Computed values

* Hf2CSn (R3m), (11-20) surface, 4.9 Å film: PBEsol E$_{vac}$ − E$_F$ 3.45 eV
* Ga$_6$NP$_2$As$_3$ (Pm), In substituting for Ga (site 6 of 6), 1/12 substitution: r2SCAN substitutional energy 0.70 eV
* Ti$_2$NiAs (P2$_1$/m): r2SCAN average volume per atom 14.8 Å^3/atom
* (100) CoCuAl surface (P2$_1$/m), t$_{film}$ = 15.4 Å: vdW-DF-cx (remark: doubtful: it includes the strain energy of another functional's geometry) surface energy 2.04 J m⁻²